Computed values

With transition-state theory on optB88-vdW//r²SCAN+rVV10, we obtain for bis(N,N'-diisopropylacetamidinato)manganese adsorbed on a-SiO2 with a surface OH coverage of 4.1 per nm² (1.45 nm² cell) (remark: not checked against measurements; one patch of a glass that a learned potential made; the slab has a lower form) an Arrhenius E_des for intact molecular desorption at 250 °C of 2.06 eV, a lg(k_des/s⁻¹), molecular desorption, T = 150 °C of -2.9, a lg(k_des/s⁻¹), molecular desorption, T = 250 °C of 1.8, a lg(k_des/s⁻¹), molecular desorption, T = 350 °C of 4.9 and a lg(k_des/s⁻¹), molecular desorption, T = 450 °C of 7.2. With transition-state theory on r²SCAN+rVV10, we obtain for the reaction Ru(tmm)(CO)3 → Ru(tmm)(CO)2* + CO* (Ru(tmm)(CO)3 = tricarbonyl(trimethylenemethane)ruthenium) at a full inhibitor layer of phenylphosphonic acid (bound by PhPO3H2 → PC6H6O3* + ½ H2; 4.5 per nm²), less one molecule per cell, on bare TiN(100) (1.78 nm² cell, gas at 10 Pa) (remark: not checked against measurements; a higher saddle may lie on the way; from a constrained structure, not a true saddle; with estimated vibrations) an Arrhenius activation energy of the reaction from the adsorbed state at 250 °C of 2.60 eV, a log10(ν / s⁻¹) of the reaction out of the adsorbed state at 250 °C of 11.3, a lg(k/s⁻¹) for the reaction starting from the adsorbed state, 250 °C of -13.8, a common logarithm of the rate coefficient for the reverse process (per second) at 250 °C of -8.0 and a log10 of the reaction probability per surface collision at 250 °C of -26.6. With transition-state theory on rev-vdW-DF2//r²SCAN+rVV10, we obtain for the reaction RuO4 → RuO3* + O* at a full inhibitor layer of 1-octanethiol (bound by OctSH → C8H17S* + ½ H2; 5.7 per nm²) on clean Ru(0001) surface (1.57 nm² cell, gas at 10 Pa) (remark: not checked against measurements; from a constrained structure, not a true saddle; other bonds change too; the inhibitors move aside, over an unknown barrier; the rate leaves out the wait in a deeper state, so may be far too fast; the top may be a constrained point on the way into the layer; with estimated vibrations) a common logarithm of the rate coefficient for the reverse process (per second) at 250 °C of -16.6. Calculations on the reaction N-H* + Ru(tmm)(CO)3 → N-Ru(CO)3(tmm·H)* (Ru(tmm)(CO)3 = tricarbonyl(trimethylenemethane)ruthenium) on Si(100)-(2×1), with one NH2 and one H on each dimer, and every NH2 on the same side of the row (1.18 nm² cell, gas at 10 Pa) with transition-state theory on ωB97M-V//r²SCAN+rVV10 (remark: r2SCAN+rVV10 missed its lab check on sticking probabilities; the saddle may be that of another motion; with estimated vibrations) yield an Arrhenius activation energy of the reaction from the adsorbed state at 250 °C of 1.26 eV, a lg(k/s⁻¹) for the reaction starting from the adsorbed state, 250 °C of -0.4, a common logarithm of the rate coefficient for the reverse process (per second) at 250 °C of 4.7 and a log10 of the one-way (forward) rate per site in s⁻¹ at 250 °C, with no reverse reaction of -9.1.